First-principles data

Si(100)-(2×1), with one NH2 and one H on each dimer, and every NH2 on the same side of the row, surface Si atom (bonded to H and 2 Si, and to C of the adsorbate; 1.6 Å below the adsorbate-free surface's top heavy atom) beside reacted HCOOH (inserted into a surface Si-Si bond), coverage 0.85 per nm² / r2SCAN on r2SCAN+rVV10 geometries (remark: other products may be lower) / ground-state QTAIM charge of Si: 1.12 e / atoms-in-molecules (AIM) charge on Si with the core vacancy present and its charge counted: -0.06 e
bare (0001)-oriented β-Si3N4 surface, surface Si atom (bonded to 3 N and H; 0.4 Å below the adsorbate-free surface's top heavy atom) beside reacted SiHMe3 (split into C2H7Si (on N and Si) and CH3 (on Si)), surface coverage 0.67 nm⁻² / r2SCAN on r2SCAN+rVV10 geometries (remark: the surface is metastable, as it has a lower form; other products may be lower) / ground-state QTAIM charge of Si: 2.96 e / atoms-in-molecules (AIM) charge on Si with the core vacancy present and its charge counted: 2.74 e
bare Si0.5Ge0.5(100), with buckled dimers (p(2×2)), surface Si atom (bonded to 2 Si and Ge, and to O of the adsorbate; 0.6 Å below the adsorbate-free surface's top heavy atom) beside intact adsorbed acetylacetone (enol), coverage 0.82 per nm² / r2SCAN on r2SCAN+rVV10 geometries (remark: one random arrangement of the alloy) / ground-state QTAIM charge of Si: 0.73 e / atoms-in-molecules (AIM) charge on Si with the core vacancy present and its charge counted: -0.12 e
Ru(0001) fully covered with fcc-site H, Si atom (bonded to 2 H and 2 N, and to 2 Ru of the surface) of intact adsorbed SiH2(NHtBu)2, surface coverage 0.63 nm⁻² / r2SCAN on r2SCAN+rVV10 geometries (remark: at best metastable, as a reacted form is lower) / ground-state QTAIM charge of Si: 2.51 e / atoms-in-molecules (AIM) charge on Si with the core vacancy present and its charge counted: 1.77 e / Bader electrons gained by the adsorbate upon core-hole creation (overestimates the charge transfer): 0.97